| Compound | System | Method | Remark | Result |
|---|---|---|---|---|
| gas-phase reaction Cu(iPr-fmd) → Cu + iPr-fmd | iPr-fmd: N,N'-diisopropylformamidinato | PBE0-D3(BJ) | not checked against measurements | bond dissociation enthalpy, ΔH_298 247.4 kJ mol⁻¹; ΔrS(298 K, 1 bar) 142 J/(mol K) |
| lutetium–iridium neutral-atom pair in isolation | lowest electronic state found, classical scattering by the repulsive part of the potential, by centre-of-mass energy | scalar-relativistic r2SCAN | not checked against measurements | transport cross-section σtr at E = 100 eV 4.98 Å²; transport cross-section σtr at E = 300 eV 3.44 Å²; transport cross-section σtr at E = 1000 eV 2.12 Å²; transport cross-section σtr at E = 3000 eV 1.26 Å² |
| the reaction Rh(acac)2* + H* → Rh(acac)* + Hacac* on Si-terminated MnP-type RhSi(011) (axes b < a < c) | Hacac: acetylacetone (enol), acac: acetylacetonate | r2SCAN+rVV10//rev-vdW-DF2 | the same calculation in rev-vdW-DF2 missed its lab check | Ea relative to separately adsorbed reactants 1.54 eV |
| addition reaction WO₂Cl₂ + Si₂H₆ → WO(SiH₃O)(SiH₃)Cl₂ in the gas phase | - | transition-state theory with Eckart tunneling on PW6B95-D3(BJ)//ωB97X-D3(BJ) | not checked against measurements; may be far slower at low pressure | log10(k∞/cm³ molecule⁻¹ s⁻¹) at 100 °C -29.6; log10(k∞/cm³ molecule⁻¹ s⁻¹) at 200 °C -26.5; log10(k∞/cm³ molecule⁻¹ s⁻¹) at 300 °C -24.4; log10(k∞/cm³ molecule⁻¹ s⁻¹) at 400 °C -23.0 |
| clean Mo(110) surface | C atom (in C5H5Ru; bonded to H, 2 C and Ru; one of 5 alike) of the adsorbed product of the step RuCp2 → Ru(C5H5)* + C5H5*, coverage 0.89 per nm² | r2SCAN on r2SCAN+rVV10 geometries | the product may have lower forms | atoms-in-molecules (AIM) charge on C in the ground state -0.14 e; Bader charge on C in the core-hole state, including the charge of the hole -1.25 e; Bader electron gain ΔN of the adsorbate in response to core ionization (overestimates the transferred charge) 0.83; max–min spread in initial-state C 1s chemical shifts among like atoms 0.07 eV |
| F on O's site in amorphous Ga-Zn oxide (Ga:Zn = 1:2) | at an O site originally bonded to Ga at 1.82 Å, Zn at 1.92 Å, Zn at 1.99 Å | HSE06 (relaxed in HSE06) | a learned potential made the glass; not checked against measurements; one site in one model; includes a lasting rearrangement of the glass | (+1/−1) level's depth below the conduction band minimum -0.60 eV |
| an O vacancy near the interface of amorphous Al2O3 on amorphous InGaZn4O7 | 6.4 Å into the amorphous InGaZn4O7 from interface 1, at a site bonded to 1 Ga + 1 In + 2 Zn | HISS | one site in one model; a metastable level in HSE06; the same calculation in HSE06 missed its lab check | +1/0 trap level above the valence band edge of amorphous InGaZn₄O₇ 2.29 eV |
| amorphous InGaZnO_x (In/Ga/Zn molar ratio 1/3/6) | O atom (neighbours Ga at 1.86 Å (which has 4 O), Ga at 1.86 Å (4 O), Zn at 2.06 Å (4 O); 2.3 Å from the defect) at an O vacancy (charge +2; the missing O was bonded to 1 In, 1 Ga and 1 Zn; nearest metals Ga at 2.3 Å, Zn at 2.4 Å, In at 2.5 Å, Ga at 2.7 Å and Zn at 3.2 Å), 1 eV broadening, energy scale calibrated to ZnO's measured peak | LAK with a full core hole on r2SCAN geometries | such values missed their lab check; a learned potential made the glass | onset energy of the oxygen K-edge NEXAFS spectrum at the 0.25 Mb level 531.80 eV; centroid energy of the O K-edge absorption spectrum between 528 and 548 eV 538.69 eV; energy of the 1st of 2 peaks in the oxygen K-edge X-ray absorption spectrum 534.0 eV; absorption peak position E_peak at the O K edge (peak 2 of 2) 542.0 eV |